Computed values

- InMg$_6$LiO$_8$ (space group P4/mmm, no. 123), (110)-plane biaxial strain: +0.75%: PBE computed smallest direct gap 2.546 eV